Computed values

We ran DFT (r2SCAN) on MnCaO3 in #62 (remark: not the ground state) and found that its average volume per atom is 10.4 A^3/atom.